Simulation summary

At the DFT-r2SCAN level, an In atom (bonded to 5 O; to 6 O without the defect; 2.51 Å from the defect) at an O vacancy holding one H (charge +1; as H on metal; the missing O was bonded to 1 In and 3 Ga; nearest metals Ga at 2.0 Å, Ga at 2.3 Å, Ga at 2.4 Å, In at 2.5 Å and Ga at 3.7 Å) in a-InGaZnO4 (remark: such values missed their lab check, which had only other elements; a learned potential made the glass) shows a ¹¹⁵In quadrupole coupling C_Q (eQV_zz/h) of 189 MHz and a quadrupolar asymmetry parameter ηQ of 0.79.